Simulation summary

r²SCAN+SOC run on orthorhombic P2Sc3Se in Immm, fixed Sc3As2Se cell finished: density of states within about 0.2 eV of the Fermi energy = 0.320 states/eV per atom
SCAN+rVV10 run on tetragonal Zr2Co intermetallic in I4/mcm finished: density of states within about 0.2 eV of the Fermi energy = 1.071 states/eV per atom
r2SCAN meta-GGA run on rhombohedral thallium cobalt fluoride (TlCoF6) in R-3 (remark: doubtful: the run may have ended in a false, metastable or unconverged electronic or spin state) finished: density of states within about 0.2 eV of the Fermi energy = 0.591 states/eV per atom, near-EF spin polarization = -100 %
DFT-LDA run on Cu3Au-type Ir3V, fixed TiIr3 cell finished: density of states within about 0.2 eV of the Fermi energy = 0.572 states/eV per atom, avg. Fermi velocity vF = 4.663 10⁵ m/s
r2SCAN meta-GGA run on hexagonal BaCdPb intermetallic in P6_3/mmc finished: density of states within about 0.2 eV of the Fermi energy = 0.073 states/eV per atom
MS-PBEl run on trigonal platinum silicide (Pt3Si2) in P-3m1 finished: density of states within about 0.2 eV of the Fermi energy = 0.378 states/eV per atom
MS2 run on tetragonal LaTa2Ir2 intermetallic in I4/mmm finished: density of states within about 0.2 eV of the Fermi energy = 0.632 states/eV per atom
r²SCAN+rVV10 run on CoPdP in P4/nmm finished: density of states within about 0.2 eV of the Fermi energy = 0.248 states/eV per atom
HSE06 hybrid DFT run on trigonal hafnium tantalum nitride (Hf2Ta3N4) in P-3m1 finished: density of states within about 0.2 eV of the Fermi energy = 0.261 states/eV per atom
r2SCAN meta-GGA run on NiAs-type IrSn, (11-20) biaxial strain, ε∥ = +1.5%, ε⊥ = 0 finished: density of states within about 0.2 eV of the Fermi energy = 0.371 states/eV per atom, avg. Fermi velocity vF = 8.227 10⁵ m/s, strain-induced change in total energy = 10.39 meV per atom, average in-plane stress (tensile positive) = 5.477 GPa
HSE06 hybrid DFT run on tetragonal SrZnPt2Sn intermetallic in I-4m2 finished: density of states within about 0.2 eV of the Fermi energy = 0.375 states/eV per atom
r2SCAN meta-GGA run on MgGa in R-3m finished: density of states within about 0.2 eV of the Fermi energy = 0.339 states/eV per atom, avg. Fermi velocity vF = 12.06 10⁵ m/s, Drude plasma energy ħω_p averaged over directions = 8.996 eV, basal-plane Drude plasma energy ħω_p = 9.617 eV, Drude plasma energy ħω_p along the c axis = 7.603 eV, ρ × λ (directional average) = 8.185 10⁻¹⁶ Ω m²
vdW-DF2 run on monoclinic LaZnAl intermetallic in C2/m, fixed LaNiAl cell (remark: doubtful: a control may not isolate what it is meant to, or may not be quite as described) finished: density of states within about 0.2 eV of the Fermi energy = 0.416 states/eV per atom
r2SCAN meta-GGA run on tetragonal V3Mo2Pd intermetallic in P4/mmm finished: density of states within about 0.2 eV of the Fermi energy = 1.006 states/eV per atom, Drude plasma energy ħω_p averaged over directions = 4.007 eV, basal-plane Drude plasma energy ħω_p = 3.983 eV, Drude plasma energy ħω_p along the c axis = 4.056 eV, ρ × λ (directional average) = 11.20 10⁻¹⁶ Ω m², ab-plane ρ × λ = 10.91 10⁻¹⁶ Ω m²
MS-PBEl run on orthorhombic barium manganese nitride (BaMnN3) in Cmcm (remark: doubtful: the average over energy may be far from the value at the Fermi level itself, and can even change the other way) finished: density of states within about 0.2 eV of the Fermi energy = 0.418 states/eV per atom
HSE06 hybrid DFT run on rhombohedral titanium aluminum nitride (Ti2AlN) in R-3m finished: density of states within about 0.2 eV of the Fermi energy = 0.300 states/eV per atom, avg. Fermi velocity vF = 4.379 10⁵ m/s
HSE06+D3(BJ) run on trigonal ordered Ge0.5Sn0.5S1.5Te0.5 in P3m1 finished: density of states within about 0.2 eV of the Fermi energy = 0.197 states/eV per atom
r2SCAN meta-GGA run on CaPtAl2 in R3m, on the lattice of BaPtAl2 finished: density of states within about 0.2 eV of the Fermi energy = 0.470 states/eV per atom, avg. Fermi velocity vF = 6.525 10⁵ m/s, Drude plasma energy ħω_p averaged over directions = 5.155 eV, basal-plane Drude plasma energy ħω_p = 5.363 eV, Drude plasma energy ħω_p along the c axis = 4.714 eV, ρ × λ (directional average) = 14.61 10⁻¹⁶ Ω m²
vdW-DF2 run on hexagonal nickel niobium phosphide (NiNbP2) in P6_3/mmc, fixed NiMoP2 cell finished: density of states within about 0.2 eV of the Fermi energy = 0.462 states/eV per atom
HSE06 hybrid DFT run on cubic WRu intermetallic in Pm-3m, fixed TiRu cell finished: density of states within about 0.2 eV of the Fermi energy = 0.768 states/eV per atom, near-EF spin polarization = 35.53 %
r2SCAN meta-GGA run on rhombohedral vanadium molybdenum carbide (VMoC2) in R3m, fixed TiMoC2 cell finished: density of states within about 0.2 eV of the Fermi energy = 0.531 states/eV per atom, avg. Fermi velocity vF = 3.484 10⁵ m/s, Drude plasma energy ħω_p averaged over directions = 4.174 eV, basal-plane Drude plasma energy ħω_p = 3.811 eV, Drude plasma energy ħω_p along the c axis = 4.820 eV, ρ × λ (directional average) = 10.61 10⁻¹⁶ Ω m²
SCAN+rVV10 run on tetragonal NbNi4 intermetallic in I4/m finished: density of states within about 0.2 eV of the Fermi energy = 1.146 states/eV per atom
r2SCAN meta-GGA run on Zn4OTe3 in P-43m (remark: doubtful) finished: density of states within about 0.2 eV of the Fermi energy = 0.175 states/eV per atom
DFT-LDA run on Al2B in P-3m1 finished: density of states within about 0.2 eV of the Fermi energy = 0.418 states/eV per atom, avg. Fermi velocity vF = 8.814 10⁵ m/s